Computed values

We ran PBEsol+DMFT on rhombohedral Ca2Ni3Au [R-3m] and found that its maximum PM-phase persistent d-shell moment is 0.127 Bohr magnetons, its largest instantaneous d-shell moment m_inst is 0.943 Bohr magnetons and its quasiparticle mass enhancement 1/Z is 1.488.
We ran PBEsol+DMFT on ZrVNb2N4 [Pmm2] and found that its maximum PM-phase persistent d-shell moment is 0.247 Bohr magnetons, its largest instantaneous d-shell moment m_inst is 1.721 Bohr magnetons and its quasiparticle mass enhancement 1/Z is 1.182.
We ran PBEsol+DMFT on Ba2CuO3 [Immm] and found that its maximum PM-phase persistent d-shell moment is 0.052 Bohr magnetons, its largest instantaneous d-shell moment m_inst is 0.689 Bohr magnetons and its quasiparticle mass enhancement 1/Z is 1.201.
When monoclinic ordered VI1.25Br0.75 [Cm] is calculated with PBEsol+DMFT (remark: not the ground state), the maximum PM-phase persistent d-shell moment is 3.016 Bohr magnetons and the largest instantaneous d-shell moment m_inst is 3.110 Bohr magnetons.
When tetragonal Zr2Co [I4/mcm] is calculated with PBEsol+DMFT, the maximum PM-phase persistent d-shell moment is 0.164 Bohr magnetons, the largest instantaneous d-shell moment m_inst is 1.443 Bohr magnetons and the quasiparticle mass enhancement 1/Z is 1.132.
We ran PBEsol+DMFT on MnCu2SnTe3Se [Cm] and found that its maximum PM-phase persistent d-shell moment is 4.350 Bohr magnetons and its largest instantaneous d-shell moment m_inst is 4.401 Bohr magnetons.
When tetragonal Ca3LaFe4C4 [I4mm] is calculated with PBEsol+DMFT, the maximum PM-phase persistent d-shell moment is 0.211 Bohr magnetons, the largest instantaneous d-shell moment m_inst is 1.695 Bohr magnetons and the quasiparticle mass enhancement 1/Z is 1.183.
When orthorhombic Zr5Mo [Cmmm] is calculated with PBEsol+DMFT, the maximum PM-phase persistent d-shell moment is 0.155 Bohr magnetons, the largest instantaneous d-shell moment m_inst is 1.732 Bohr magnetons and the quasiparticle mass enhancement 1/Z is 1.025.